At the r2SCAN+rVV10 level, rock-salt MgO(100)/hexagonal Co(0001) (remark: this method missed its lab check) shows a film electronic permittivity (out-of-plane) of 3.02.